At the r2SCAN meta-GGA level, In2NiAg (F-43m) (remark: without LO-TO splitting) shows a highest optical phonon frequency at Γ of 151 cm⁻¹.

According to DFT (PBEsol), Pd2Ni2AuIn5 (Pm) (+2% (001) biaxial strain) has a ⟨σ_∥⟩ (tension positive) of 2.954 GPa.

According to DFT (PBE), Ga4B3P7 (Cm) has a shortest Ga–neighbor distance in the first coordination shell of 2.287 angstrom and a longest Ga bond length in the first coordination shell of 2.395 angstrom.

According to r2SCAN meta-GGA, LaNi2SnSi (I4mm) has an atomic volume of 18.5 Å3/atom.